layered hexagonal (held flat) ZnO with Mg on 66.7% of the cation sites, clamped to the wurtzite phase's (0001) plane at +2% biaxial strain, one quasi-random Mg32Zn16O48 cell | HSE06 on r2SCAN+rVV10 geometries (remark: this method missed its lab check) | computed band gap E_g (counting any defect levels) 4.14 eV
Ir_4 cluster adsorbed on the α-cristobalite SiO₂(101) surface at a coverage of 4.9 single silanols/nm², most favorable adsorption geometry found, cluster unreacted with the surface | rev-vdW-DF2 (remark: the same calculation in r2SCAN+rVV10 missed its lab check; may include a change of the surface itself; rests on an intact structure that is metastable against reacting with the surface) | binding energy per atom relative to isolated adatoms (positive = bound) 2.67 eV | E_(N−1) + E_1 − E_N (adsorbed clusters and isolated adatom) 4.18 eV